Computed values

OH-terminated amorphous SiO$_{2}$ (4.1 OH/nm²), reaction O-H* + O-SiH(NMe2)2* → (O)2SiH(NMe2)* + HNMe2 (later ligand exchange; following O-H* + SiH(NMe2)3 → O-SiH(NMe2)2* + HNMe2; the grafted Si is bonded to one O of the surface), surface supercell of 1.45 nm² by r2SCAN+rVV10 (remark: this method missed its lab check on barriers; one patch of a glass that a learned potential made) → E$_{act}$ 0.53 eV, reverse barrier from the adsorbed products 0.65 eV
organosilicate glass (SiCOH) with CH3/Si = 1 (Si$_{22}$C$_{22}$O$_{33}$H$_{66}$ model), reaction Si-CH3 + HF → Si-F + CH4 of one molecule with one Si-CH3 bond, attack on Si bonded to 3 O and 1 C, cleaving one typical 1.84 Å bond to C that carries 3 H and 1 Si, at 109°, 111° and 113° to that bond by transition-state theory on r2SCAN+rVV10 (remark: not checked against measurements; the glass is a bond-switching model; may be several orders of magnitude too high; no tunnelling or back reaction) → log10 of the rate constant in s⁻¹ from the pre-reaction complex at 25 °C -17.7, log₁₀ of the pseudo-first-order rate constant per bond in s⁻¹, in equilibrium with gas at 1 bar and 25 °C -17.9
Na on W's site in amorphous W2C, mean over sites by PBEsol on r2SCAN geometries (remark: not checked against measurements; a learned potential made the glass; only 2 sites gave a value; sites were chosen for an easy hop of the host's atom) → vacancy binding energy, E$_{b}$, with a neighbouring W vacancy (positive if attractive) -0.10 eV
a-HfO$_{2}$ (6.7 OH/nm²) bearing O-MoO$_{2}$Cl* from O-H* + MoO$_{2}$Cl$_{2}$ → O-MoO$_{2}$Cl* + HCl, reaction MoO2Cl* + H2 → MoHO2* + HCl, supercell area of 1.19 nm² by HSE06-D3(BJ)//r2SCAN+rVV10 (remark: not checked against measurements; one patch of a glass that a learned potential made) → reaction energy between isolated reactants and isolated products 1.17 eV
reaction Si2H6* + Br* → SiH3SiH2* + HBr* on Si-terminated C54-TiSi2(111) precovered with 8.8 Br per nm², A = 1.36 nm² by harmonic transition-state theory on optB88-vdW//rev-vdW-DF2 (remark: the same calculation in rev-vdW-DF2 missed its lab check on clean surfaces' barriers; the surface itself rearranges; an adsorbed state may be short-lived; the layer rearranges into a higher form than its reference, and a lower one may exist; the layer has a lower arrangement that the search missed; the barrier may be too high, as the path starts above the reactants' lowest state; the layer rearranges into a lower form than its reference; the search may have missed a lower arrangement of the layer; may include a further rebuilding of the surface; the layer is metastable) → log10 k$_{b}$ (s⁻¹ per site, unit coverages) at 300 °C 5.7
the reaction Ni(CH3NC(CH3)NCH2)(Me-amd)* → Ni(Me-amd)* + CH3NC(CH3)NCH2* on Ni-terminated δ-Ni2Si(100) (axes b < a < c), Me-amd: N,N'-dimethylacetamidinate by harmonic transition-state theory on rev-vdW-DF2 (remark: this method missed its lab check on barriers) → log10 k$_{f}$(200 °C) in s⁻¹ 10.1, log10 k$_{f}$(300 °C) in s⁻¹ 10.7, log10 k$_{f}$(400 °C) in s⁻¹ 11.1, log10 k$_{b}$ (s⁻¹ per site, unit coverages) at 300 °C 7.9
a-InGaZnO (In:Ga:Zn = 1:1:2), O atom (bonded to 1 In and 3 Zn; 3.17 Å from the defect) at interstitial H (charge -1; as H on metal; nearest metals Zn at 1.7 Å, In at 1.9 Å, Zn at 2.7 Å, Ga at 2.9 Å and Zn at 3.4 Å) by r2SCAN meta-GGA (remark: not checked against measurements; a learned potential made the glass; usually not the lowest form at this charge; includes a lasting rearrangement of the glass; without the cell's charged background, about 0.2 eV higher per unit of positive charge; with the core hole its sign may differ) → O 1s binding energy shift in the initial-state approximation, relative to the O mean in the pristine film 0.01 eV, defect-induced initial-state shift in the O 1s binding energy of the same atom 0.03 eV
Os2Al3 (space group I4/mmm), Cl on Al's site, the 2a Al site by DFT (PBEsol) (remark: not checked against measurements) → formation energy above that of the most favorable Cl site, at the Os-rich extreme where the formation energy of a native defect falls to zero 1.59 eV, formation energy above that of the most favorable Cl site, at the Al-rich extreme where the formation energy of a native defect falls to zero 2.30 eV, formation energy above that of the most favorable Cl site, for chemical potentials at the middle of their allowed range 1.59 eV
pristine MgO(100), surface Mg atom (bonded to 5 O; 2.2 Å below the adsorbate-free surface's top heavy atom) beside intact adsorbed ZrCl4, 0.71 nm⁻² coverage by HSE06 ΔSCF on r2SCAN+rVV10 geometries (remark: its lab check passed, but had no case like this; a bond of the surface opens) → Mg 2p3/2 core-level shift with respect to the substrate line 0.49 eV
interstitial O in loosely packed, low-density amorphous InGaZnO$_{4}$ (4.75 g/cm³), defect charge state -1, O forming 2.13, 2.14 and 2.25 Å bonds with In by r2SCAN meta-GGA (remark: a learned potential made the glass) → net atomic charge of that O from Bader analysis -1.03 e
α-aluminium oxide (space group R$\bar{3}$c), O vacancy next to a C substitutional on Al, minimum-energy configuration at every charge state by r2SCAN meta-GGA (remark: not checked against measurements) → P$_{min}$ (q = +1, E$_{F}$ at VBM), lowest principal value of the elastic dipole tensor P$_{ij}$ (P > 0 for expansion) -6.2 eV, intermediate principal value of the elastic dipole tensor (positive = expansive) for charge state +1, Fermi level at the VBM -3.1 eV, highest principal component of the elastic dipole tensor, P$_{max}$ (charge state +1, Fermi level at the valence band maximum, positive for expansion of the host) 14.3 eV
substitutional I at a lattice site 2.2 Å below the stepped Ir(211) surface by rev-vdW-DF2 (remark: this method missed its lab check on pure metals; metastable, as a structure with a displaced host atom lies over 1 eV lower) → E$_{f}$(I_Ir) vs. HI(g) − 0.5 H$_{2}$(g) and solid Ir 3.83 eV, ΔE$_{seg}$ (this site minus the equivalent site at 4.6 Å depth) -0.59 eV
ZrO$_{2}$ in the centrosymmetric, antipolar orthorhombic Pbca structure, at its own relaxed lattice constants by HSE06 on r2SCAN+rVV10 geometries (remark: not checked against measurements) → highest occupied level relative to that of the polar Pca2_1 phase, aligned at the anions -0.13 eV, conduction band minimum relative to that of the polar Pca21 phase (aligned at the anions) -0.15 eV
SiCl$_{2}$OH adsorbate on Mo$_{3}$Si(110), Si-terminated by rev-vdW-DF2 → smallest bond length between Si of the adsorbate and Mo of the surface 2.49 Å, smallest bond length between Cl of the adsorbate and Mo of the surface 2.62 Å, d(O–H) in the adsorbate 0.97 Å, d(O–Si) in the adsorbate 1.66 Å, longest Si–Cl bond in the adsorbed species 2.31 Å
SiO$_{2}$ on InGaZnO$_{4}$ (both amorphous), model's only O atom bonded to two Zn and one Ga in the amorphous InGaZnO4 in a stack by PBEsol on HSE06 geometries (remark: atoms' shifts narrowly missed their lab check; one small model of the interface) → initial-state ΔE$_{B}$(O 1s) relative to the mean E$_{B}$ inside amorphous InGaZnO$_{4}$ -0.07 eV
pristine TiN(100), reaction [Cl]* + Ru(EtCp)2 → EtCp* + [Cl]Ru(EtCp) (Ru(EtCp)2 = bis(ethylcyclopentadienyl)ruthenium) at a full inhibitor layer of dichlorodimethylsilane (bound by SiMe2Cl2 → SiC2H6Cl* + Cl*; 1.7 per nm²), less one molecule per cell,, lateral cell area 1.78 nm², under 10 Pa of gas by transition-state theory on rev-vdW-DF2//r2SCAN+rVV10 (remark: not checked against measurements; with estimated vibrations) → log10 of the rate constant from the adsorbed state in s⁻¹ at 250 °C -7.3